First-principles data

| crystal | symmetry | system | functional | remark | highest Γ-point phonon frequency [cm⁻¹] |
|---|---|---|---|---|---|
| SnSi₅C₄Ge₂ | P3m1 | - | PET-MAD-S 1.6 (machine-learned potential) | without LO-TO splitting | 873 |
| CsRbBiTlCl₆ | F-43m | - | DFT (PBEsol) | without LO-TO splitting | 266 |
| GeSi₇ | Amm2 | under an applied pressure of 3 GPa | GFN1-xTB (tight binding) | without LO-TO splitting | 469 |
| Ti₃Ir₃GeSi₂ | P-62m | - | PET-OMat-S (machine-learned potential) | without LO-TO splitting | 425 |